First-principles data

Compound & System & Method & Result \\
\hline
aqueous [TiO(C7H3NO4)(H2O)3] & pentagonal bipyramidal, singlet, ligand bound by 2 carboxyl O and 1 ring N; ligand, in any protonation state: dipicolinate & ωB97M-V/SMD//B3LYP-D4 with no outer waters & Wiberg index of the titanium–carboxyl oxygen bond 0.42; Wiberg index of the bond between titanium and the ligand's endocyclic nitrogen 0.39; Wiberg index of the titanium–oxo bond 1.98; minimum Ti–water Wiberg bond order 0.17; largest Wiberg index between titanium and any aqua ligand 0.29 \\
[Ti(C$_{6}$H$_{8}$N$_{3}$O$_{2}$)(OH)$_{3}$] in water & distorted octahedral, singlet, ligand bound by 1 amine N, 1 carboxyl O and 1 ring N, protonated at ring N; ligand, in any protonation state: L-histidinate & ωB97M-V/SMD//B3LYP-D4 with no outer waters & Wiberg index of the titanium–carboxyl oxygen bond 0.43; Wiberg bond index (WBI) for Ti–N(amine) 0.35; Wiberg index of the bond between titanium and the ligand's endocyclic nitrogen 0.31; minimum titanium–hydroxide Wiberg bond index 0.91; maximum Ti–OH Wiberg bond index 0.97 \\